Simulation summary

Crystal, Space group, Theory, D_calc [g/cc], Mean distance to the closest neighbouring atom [Å], Cell length a [Å], Hf-site bond length averaged over the 6 nearest neighbours [Å]
Pb₂HfTaO₆, Fm3̄m, DFT (PBEsol), 10.65, 2.187, 8.154, 2.073